Task: estimate the DFT-PBEsol result for AlMgRh in P-62m, No. 189.
Answer: density 5.318 g cm⁻³, nearest-neighbor distance averaged over all atoms 2.566 Å, a 6.477 Å, unit-cell edge length c 3.976 Å and average distance from the Al site to its 12 nearest neighbors 2.824 Å

Task: estimate the DFT-PBEsol result for In3GaAlSb5 in R3m.
Answer: ΔH_f -0.07 eV per atom

Task: estimate the SevenNet-l3i5 (machine-learned potential) result for IrAg2Cu3 in P2/m.
Answer: volume 14.4 Å³ per atom

Task: estimate the TM result for CaIr4Y in F-43m, No. 216.
Answer: volume 17.6 Å³ per atom

Task: estimate the DFT-r2SCAN result for Rh4W in I4/m, No. 87 (with the lattice vectors of CrRh4).
Answer: nearest-neighbor distance averaged over all atoms 2.654 Å and average distance from the W site to its 12 nearest neighbors 2.675 Å

Q: What does DFT-r2SCAN give for As4BeHgPb2 in I-42m, No. 121 (remark: without LO-TO splitting)?
A: The top zone-centre optical mode is 468 cm^-1.

Q: What does DFT (LDA) give for Al4ScTi in F-43m, No. 216 (with the lattice vectors of ScHfAl4)?
A: The DOS within ~0.2 eV of E_F is 0.521 states/eV per atom.

Task: estimate the DFT-HSE06 result for GeLi4N6SnSr3 in Cm, No. 8 (remark: doubtful: the cell and its end members may not have kept one structure).
Answer: ΔE_mix vs. C2/m Li4Sr3Ge2N6 and C2/m Li4Sr3Sn2N6 5.023 meV per atom

Task: estimate the LAK result for PRhTe in P213, No. 198.
Answer: conduction-band effective mass 1.67 m₀

Task: estimate the DFT-HSE06 result for CaSe4SiTl2 in I-42m, No. 121.
Answer: a 8.049 Å, unit-cell edge length c 7.083 Å, density 5.738 g cm⁻³ and nearest-neighbor distance averaged over all atoms 2.617 Å

Q: What does DFT-PBEsol give for OPYZn in R-3m, No. 166 ([1-100], [11-20] shear strain component = +2.25%) (remark: without LO-TO splitting)?
A: The top zone-centre optical mode is 459 cm^-1.

Task: estimate the DFT-PBEsol result for CsLiZnTe2 in I-4m2.
Answer: volume 30.1 Å³ per atom

Task: estimate the WC result for CoV in Pm-3m, No. 221.
Answer: DOS within ~0.2 eV of E_F 1.043 states/eV per atom, mean Fermi velocity ⟨v_F⟩ 2.586 10⁵ m/s, spin polarization around the Fermi energy 71.46 % and largest single-site spin moment (m_max) 1.230 μ_B

Task: estimate the AM05 result for IrLaSr2Y in P4/mmm, No. 123.
Answer: volume 37.6 Å³ per atom

Q: What does PBEsol+D3(BJ) give for Cs2H9RbZn3 in R-3m, No. 166?
A: The DOS within ~0.4 eV of E_F is 0.073 states/eV per atom.

Task: estimate the DFT-HSE06 result for Ca2Cl5Rb in Immm, No. 71 (under an applied pressure of 3 GPa).
Answer: calculated energy gap 6.11 eV